Simulation summary

r²SCAN run on amorphous InGaZnO4, In atom (with a share of the trapped electrons; neighbours O at 2.08, 2.10 and 2.11 Å; nearest metal In at 2.95 Å; 6.15 Å from the defect) at an O vacancy holding one H (charge -1; as H on metal; the missing O was bonded to 3 In; nearest metals In at 1.9 Å, In at 2.0 Å, In at 2.2 Å, Zn at 3.0 Å and In at 3.1 Å) (remark: a learned potential made the glass; it may ionize in a larger cell; metals trap two of the electrons, and in HSE06 such forms are almost never as stable as charge +1) finished: sphere-projected s population difference for the same atom (defective minus defect-free) = 0.18